Simulation summary

Si dangling bond (backed by two O and one Si) with added OH near the interface of SiO2 on Si(111), 1.4 Å into the amorphous SiO2 from interface 1 by HISS (remark: one site in one model; shallow levels aren't counted; a lower structure may be missing) -> stable charge q for EV ≤ EF ≤ EC of Si 0.00 e
regular Hf atom (as a self-trapping site) near the interface of HfO2/nitrided SiO2 on Si(001), 3.3 Å into the amorphous HfO2 from interface 3, the second interface of SiO2 with HfO2, at a site bonded to 5 O by TASK (remark: one site in one model; shallow levels aren't counted) -> stable charge q for EV ≤ EF ≤ EC of Si 0.00 e